Task: estimate the r2SCAN+U result for tetragonal CaY2Co2Si3O12 (I41/acd, #142) (remark: the magnetic order is undecided).
Answer: maximum magnetic moment on an individual atom 2.63 Bohr magnetons, saturation magnetisation μ_0M_s 0.00 T and FM stabilisation energy against the most favourable competing order -1 meV per magnetic atom

Task: estimate the r2SCANh result for triclinic Na15W4O20 (P-1, #2) (remark: the magnetic order is undecided).
Answer: maximum magnetic moment on an individual atom 0.72 Bohr magnetons, saturation magnetisation μ_0M_s 0.02 T and FM stabilisation energy against the most favourable competing order 0.0 meV per magnetic atom

Task: estimate the r2SCAN+rVV10 result for orthorhombic FeW17S36 (Amm2, #38) (remark: the magnetic order is undecided).
Answer: maximum magnetic moment on an individual atom 2.30 Bohr magnetons, saturation magnetisation μ_0M_s 0.02 T, abs((N_↑ − N_↓)/(N_↑ + N_↓)) at EF 100 % and FM stabilisation energy against the most favourable competing order 0.0 meV per magnetic atom

Task: estimate the r2SCAN+U result for triclinic Cu6PtO8 (P-1, #2).
Answer: maximum magnetic moment on an individual atom 0.66 Bohr magnetons, saturation magnetisation μ_0M_s 0.00 T and FM stabilisation energy against the most favourable competing order -64 meV per magnetic atom

Task: estimate the r2SCAN+U result for orthorhombic Ge2VO6 (Cmmm, #65).
Answer: maximum magnetic moment on an individual atom 0.81 Bohr magnetons, saturation magnetisation μ_0M_s 0.00 T and FM stabilisation energy against the most favourable competing order -10 meV per magnetic atom

Task: estimate the HSE06 hybrid DFT result for monoclinic Y7BiCu16O32 (P2, #3).
Answer: maximum magnetic moment on an individual atom 0.71 Bohr magnetons, saturation magnetisation μ_0M_s 0.00 T and FM stabilisation energy against the most favourable competing order -2 meV per magnetic atom

Q: What does r2SCAN meta-GGA give for tetragonal Sr2NiNbO6 (I4/m, #87) (remark: the magnetic order is undecided)?
A: The maximum magnetic moment on an individual atom is 0.92 Bohr magnetons, the saturation magnetisation μ_0M_s is 0.00 T and the FM stabilisation energy against the most favourable competing order is -1 meV per magnetic atom.

Q: What does r2SCAN meta-GGA give for tetragonal La5CoS4 (I4/m, #87)?
A: The maximum magnetic moment on an individual atom is 1.08 Bohr magnetons, the saturation magnetisation μ_0M_s is 0.00 T, the abs((N_↑ − N_↓)/(N_↑ + N_↓)) at EF is 0.00 % and the FM stabilisation energy against the most favourable competing order is -101 meV per magnetic atom.